monoclinic TlSbF4 (space group C2, no. 5), -1% equibiaxial strain in (001) | PBEsol (remark: doubtful: it relaxed to a cell whose proportions differ from the given one's by over 8%) | frequency of the lowest Γ-point optical mode (negative values denote imaginary frequencies): 41.53 1/cm
rhombohedral ordered Ga0.5Al0.5BN2 (space group R3m, no. 160), +1% equibiaxial strain in (0001) | r2SCAN | frequency of the lowest Γ-point optical mode (negative values denote imaginary frequencies): 136.8 1/cm | average lattice thermal conductivity at 300 K: 11.61 W/(m·K) | in-plane (⊥ c) lattice thermal conductivity at 300 K: 12.17 W/(m·K) | direction-averaged lattice contribution to the thermal conductivity at 300 K with every element isotopically pure: 11.83 W/(m·K)
tetragonal LiBaAgVSe4 (space group I-4, no. 82) | PBEsol | frequency of the lowest Γ-point optical mode (negative values denote imaginary frequencies): 37.22 1/cm
tetragonal RbMgSb (space group P4/nmm, no. 129) | PET-MAD-S 1.6 (machine-learned potential) | frequency of the lowest Γ-point optical mode (negative values denote imaginary frequencies): 64.06 1/cm
trigonal LiLaAg2P2 (space group P-3m1, no. 164) | PBEsol | frequency of the lowest Γ-point optical mode (negative values denote imaginary frequencies): 80.03 1/cm
orthorhombic HfCl3Br (space group Pmn2_1, no. 31) | r²SCAN+D3(BJ) | frequency of the lowest Γ-point optical mode (negative values denote imaginary frequencies): 30.69 1/cm
AuCd2Ga (space group R3m) | PBEsol | frequency of the lowest Γ-point optical mode (negative values denote imaginary frequencies): 67.89 1/cm
C2H6Zn (space group P21/c), at 0.5 GPa | rVV10 | frequency of the lowest Γ-point optical mode (negative values denote imaginary frequencies): 57.94 1/cm
Sr2Fe2OSe2F2 (space group I4/mmm), at 12 GPa | PBEsol | frequency of the lowest Γ-point optical mode (negative values denote imaginary frequencies): 108.8 1/cm
CsMg4As3 (space group P4/mmm) | MACE-MPA-0 (machine-learned potential) | frequency of the lowest Γ-point optical mode (negative values denote imaginary frequencies): 28.77 1/cm
monoclinic C2H3AgClN (space group P2_1/m, no. 11) | PET-OMat-S+D3(BJ) (machine-learned potential) | frequency of the lowest Γ-point optical mode (negative values denote imaginary frequencies): 30.24 1/cm
rhombohedral ordered Sn0.5Ge0.2Si0.3 (space group R3m, no. 160) | PBEsol | frequency of the lowest Γ-point optical mode (negative values denote imaginary frequencies): 26.89 1/cm